Computed values

[optB88-vdW//r2SCAN+rVV10] methylated amorphous SiO2 with 2.8 Si-CH3/nm² and 1.4 OH/nm² (model of SiOCH), reaction O-H* + APTES → O-Si(OEt)2(C3H8N)* + EtOH (APTES = (3-aminopropyl)triethoxysilane), A = 1.45 nm² per cell (remark: r2SCAN+rVV10 missed its lab check on barriers; one patch of a glass that a learned potential made; the slab may have a lower form): activation barrier from the adsorbed state = 1.18 eV, transition-state energy relative to the separated reactants = -0.48 eV
[r2SCAN+rVV10] otherwise H-covered Si(110), reaction SnCl2(g) → SnCl2* (addition to dangling bonds; the Sn atom bridges the two sites) at two bonded surface atoms (bare Si and bare Si), 1.25 nm² cell (remark: this method missed its lab check on barriers; a barrierless path may exist; a lower path may exist): activation energy from the adsorbed state = 0.19 eV, transition-state energy relative to the separated reactants = -0.89 eV, activation energy of the reverse reaction = 0.40 eV